{"formula": "NiHf2GeSi(010) surface", "sg": "C2/m, no. 12", "case": "5.8 Å thick", "xc": "r2SCAN meta-GGA", "density of states N(E) averaged over approximately E_F ± 0.2 eV [states/eV per atom]": 0.809}